Computed values

compound	method	remark	migration barrier of the interstitial F (along [001]) [eV]	migration barrier of the interstitial F (along [1-30]) [eV]
F diffusion along the Σ5(310)[001] symmetric tilt GB in bcc Mo	r2SCAN	this method missed its lab check	0.74	0.83